* Cl-loss channel forming WCl3⁻ in DEA to gaseous WCl4: B2GP-PLYP-D3(BJ)//ωB97X-D3(BJ) (remark: not checked against measurements) thermochemical threshold energy at 0 K 2.17 eV
* a free-standing (001) film of 8 cation layers cut from tetragonal (P42/nmc) ZrO2, indexed on a 3.6 × 3.6 × 5.2 Å cell, bare: HSE06 on r2SCAN+rVV10 geometries (remark: not checked against measurements; the k-mesh can miss a band edge) electron affinity (from the bulk band edge, mean of both faces) 3.18 eV
* amorphous InGaZnO4 of low density (5.24 g/cm³), In atom (neighbours O at 2.05, 2.17, 2.18, 2.19, 2.29 and 2.60 Å; nearest metal Zn at 3.14 Å; 4.47 Å from the defect) at an O vacancy (charge +1; the missing O was bonded to 2 Ga and 1 Zn; nearest metals Ga at 1.8 Å, Ga at 1.8 Å, Zn at 2.2 Å, Ga at 3.2 Å and In at 3.4 Å): HSE06 on r2SCAN geometries (remark: not checked against measurements; a learned potential made the glass; this method's Ga and In couplings were 30 to 70% too small in two measured radicals; the isotropic part lacks core polarization; this form is never the stable one in HSE06) isotropic ¹¹⁵In hyperfine coupling 80.7 MHz, principal ¹¹⁵In hyperfine value (smallest in size) 78.2 MHz, principal ¹¹⁵In hyperfine value (middle in size) 78.3 MHz, principal ¹¹⁵In hyperfine value (largest in size) 85.5 MHz
* GaN, complex of H in an interstitial position and an Al-on-Ga substitution (H_i–Al_Ga), charge +1, atom: Al with 4 N at 1.87 to 1.90 Å, part of the defect: HSE06 ΔSCF on r2SCAN geometries (remark: such values missed their lab check, which had only other elements) core-level Al 2p binding-energy shift (relative to Al on Ga's site at charge 0) 0.40 eV